DFT results

PBEsol gives Au self-diffusion along the Σ11 (113)[1-10] symmetric tilt grain boundary in fcc Au (remark: the same calculation in r2SCAN missed its lab check) a formation energy of the Au vacancy of 0.60 eV and a formation energy of the Au self-interstitial of 2.19 eV.